First-principles data

* LaCd3 (Fm-3m): r²SCAN with the coupling to phonons Sommerfeld constant γ from r2SCAN 5.33 mJ/(mol K²)